DFT results

formula & symmetry & method & remark & Pugh ratio (K/G) & longitudinal sound velocity [km s⁻¹] & transverse acoustic velocity [km s⁻¹] & average sound speed v_avg [km s⁻¹] & Debye temperature [K] & minimum lattice thermal conductivity κ_min [W/(m K)] \\
\hline
V2MnCo & P4/mmm & r2SCAN meta-GGA & metallic, and in good metals electrons carry most of the heat & 1.73 & 6.64 & 3.79 & 4.21 & 549 & 1.5 \\
F7 K1 O4 Re2 & P2/c, monoclinic & r²SCAN+rVV10 & - & 1.52 & 2.80 & 1.66 & 1.84 & 229 & 0.59 \\